crystal & case & functional & remark & lattice thermal conductivity κ_L at 300 K in the mass-only approximation for defect scattering [W/m-K] \\
\hline
2H-aluminum nitride & Au_{Al}, q = -2, defect density 1×10²⁰ cm⁻³, without phonon-carrier scattering, orientational average & r2SCAN + T-matrix and Boltzmann transport & this method missed its lab check on dopants that give free carriers; may not be converged in the phonon mesh; rough, as an atom is too loosely held to be harmonic & 120 \\